DFT results

Compound & Case & Method & N-C bond length of the newly formed bond in the product [Å] & H-C bond length of the newly formed bond in the product [Å] \\
\hline
(111) surface of diamond covered with hydrogen except at the reaction site & reaction NH3(g) → NH2* + H* (dissociative adsorption) at two neighbouring top atoms (bare C and bare C), cell cross-section 0.88 nm² parallel to the surface & r²SCAN+rVV10 & 1.47 & 1.10 \\